Within rev-vdW-DF2, H absorbed interstitially just under the Si-terminated TaSi2(10-12) surface (H in its lowest-energy position at 2.15–4.3 Å depth, 1.0 atoms nm⁻²) is found to have a vibrational frequency of H in the fixed host (lowest of three modes) of 547 cm⁻¹, a vibrational frequency of H in the fixed host (middle of three modes) of 1045 cm⁻¹ and a vibrational frequency of H in the fixed host (highest of three modes) of 1413 cm⁻¹.

Within rev-vdW-DF2, the H in-diffusion saddle point for the mixed Al–Ir termination of IrAl(110) (the most weakly bound atom of an adsorbed layer of 9.8 H atoms/nm² (5 per cell), with the others left on the surface, between its most stable site up to 2.15 Å deep and that 2.15 to 4.3 Å deep) is found to have a vibrational frequency of H in the fixed host (lower of two modes across the path) of 1489 cm⁻¹ and a vibrational frequency of H in the fixed host (higher of two modes across the path) of 1626 cm⁻¹.